First-principles data

Within HSE06, YFe<sub>5</sub>O<sub>8</sub> (space group F-43m) is found to have a computed band gap of 0.0 eV. Co2ZrSe3 (space group C2/m) was studied in r2SCAN+rVV10, where its volume equals 21 Å³ per atom. Within HSE06, Ac<sub>5</sub>Ge<sub>8</sub> (space group C2/c) is found to have a formation energy of -0.8 eV per atom. Within r²SCAN, NiTi<sub>2</sub>V<sub>2</sub>N<sub>3</sub> (space group P6<sub>3</sub>/mmc) is found to have a largest atomic moment of 0.55 μB, a magnetisation of 0.00 T, a size of the spin polarisation at Fermi level of 0.00 % and a lead of parallel spins over the best other order of -4 meV per magnetic atom.